| Crystal | Space group | Case | Functional | Mean atomic volume [Å³/atom] |
|---|---|---|---|---|
| hexagonal Ag2CuNiIn4 | P-6m2 | superlattice with 2/2 periodicity | PBEsol | 18 |
| tetragonal ordered ScIr2Sn0.5Ge0.5 | P4/mmm | superlattice with 1/1 periodicity | SevenNet-0 (machine-learned potential) | 16 |
| LaYAl2O6 | P4/mmm | 2 + 2 superlattice | PBEsol | 10 |
| monoclinic TiVB2 | C2/m | superlattice with 4/4 periodicity | r²SCAN | 10 |
| AgCu2I2Br2 | P-42m | 2 + 2 superlattice | PBEsol | 28 |
| orthorhombic OsRuAl4 | Pmc21 | superlattice with 1/1 periodicity | PET-MAD-S 1.6 (machine-learned potential) | 14 |
| hexagonal HfCuGa | P63/mmc | - | HSE06 | 16 |
| orthorhombic MgAsP | C222 | superlattice with 2/2 periodicity | MACE-MPA-0 (machine-learned potential) | 23 |